[r²SCAN] rhombohedral BiCm3Sn4O14 (R-3m): 2p-projected electron count per O site in the occupied bands = 5.0, mean energy of the filled oxygen 2p states measured from the valence band edge = -3.01 eV
[r²SCAN] monoclinic Sc6SiAs2Te3 (C2/m): 3d-projected electron count per Sc site in the occupied bands = 1.8, band center ε_3d − EF of occupied Sc states = -2.78 eV, 3p-projected electron count per Si site in the occupied bands = 3.4, band center ε_3p − EF of occupied Si states = -2.13 eV, 4s-projected electron count per As site in the occupied bands = 1.6, band center ε_4s − EF of occupied As states = -11.45 eV